With r2SCAN meta-GGA, we obtain for F at an interstitial site in a-InGaZnO₄ (charge -1, as a fluoride ion, with F bonded to Ga at 1.99 Å, Zn at 2.32 Å) (remark: a learned potential made the glass) a highest harmonic wavenumber of the defect's atoms, with the host held of 343 cm-1 and a Bader charge of that F of -0.82 e.